At the r2SCAN shifted to the HSE06 gap level, LBO (LiB3O5) (Pna21) shows a threshold energy for direct absorption of 1 per micrometer of 8.69 eV, a theoretical absorption onset energy minus bandgap of 0.34 eV, a threshold energy for direct absorption of 10 per micrometer of 8.96 eV, a coefficient of direct absorption for 589 nm light of 0.00 per μm and a maximum theoretical PV efficiency for a 0.5-micrometer-thick absorber (direct absorption only) of 0.0 %.

At the r2SCAN+rVV10 level, K6BaI8 (Fm-3m) shows a NN Ba–I separation of 3.43 angstrom and a NN K–I separation of 3.51 angstrom.

At the r²SCAN level, MgAu6Sb (P4/mmm) shows a NN Au–Au separation of 2.89 angstrom, a NN Mg–Au separation of 2.89 angstrom and a NN Au–Sb separation of 2.90 angstrom.

According to r²SCAN, La₃Ni₂As₂N₃ (No. 139) has an imaginary part of the dielectric constant due to interband transitions at 0.5 eV of 4.1, an imaginary part of the dielectric constant due to interband transitions at 0.75 eV of 9.4, an imaginary part of the dielectric constant due to interband transitions at 1 eV of 7.9, an imaginary part of the dielectric constant due to interband transitions at 1.25 eV of 6.6, an imaginary part of the dielectric constant due to interband transitions at 1.5 eV of 4.3 and an imaginary part of the dielectric constant due to interband transitions at 2 eV of 8.4.

According to r2SCAN+rVV10, Ba₂MnTe₃ (No. 63) (remark: elastically unstable) has a crystallographic density Dx of 5.15 g/cc.

According to r2SCAN shifted to the HSE06 gap, BaCaAs₂O₇ (No. 2) has an index of refraction at 35° to the a-axis for a wavelength of 589 nm of 1.74, a c-axis refractive index at 589 nm of 1.74 and a refractive index for 589 nm light polarised at an angle of 43° to the b-axis of 1.75.

At the r²SCAN level, La₃ThN₄ (No. 65) shows a Re(ε) at 633 nm of 5.2 and an absorptive part ε2 of the complex permittivity for 633 nm light of 1.9.

According to r2SCAN+U, K₂FeIrO₆ (No. 225) has a NN Ir–O separation of 1.90 angstrom, a NN Fe–O separation of 2.02 angstrom and a NN K–O separation of 2.77 angstrom.

According to r²SCAN, Sc₇As₂Te₂ (No. 44) has a per-atom electron population of the occupied Sc(3d) states of 2.0, a scandium 3d band centre (filled states only, Fermi level at zero) of -1.70 eV, a per-atom electron population of the occupied As(4s) states of 1.6, an arsenic 4s band centre (filled states only, Fermi level at zero) of -11.73 eV, a per-atom electron population of the occupied As(4p) states of 4.0 and an arsenic 4p band centre (filled states only, Fermi level at zero) of -3.74 eV.

According to r²SCAN, Cr₂Pd₈Ge (No. 71) has a per-atom electron population of the occupied Cr(3d) states of 4.8, a chromium 3d band centre (filled states only, Fermi level at zero) of -1.67 eV, a per-atom electron population of the occupied Pd(4d) states of 9.3, a palladium 4d band centre (filled states only, Fermi level at zero) of -2.83 eV, a per-atom electron population of the occupied Ge(4s) states of 1.4 and a germanium 4s band centre (filled states only, Fermi level at zero) of -9.57 eV.

According to r²SCAN, CuV₂Se₄ (No. 227) has an orbital-resolved DOS at EF for Cu 3d (eV⁻¹ per Cu atom) of 0.25, an orbital-resolved DOS at EF for V 3d (eV⁻¹ per V atom) of 1.42 and an orbital-resolved DOS at EF for Se 4p (eV⁻¹ per Se atom) of 0.26.

According to r2SCAN+U, NaAgCuF₅ (No. 2) has a largest sphere-integrated spin magnetic moment of 0.83 μ_B and a min E(other magnetic orders) − min E(altermagnetic orders) of -2.8 meV per magnetic atom.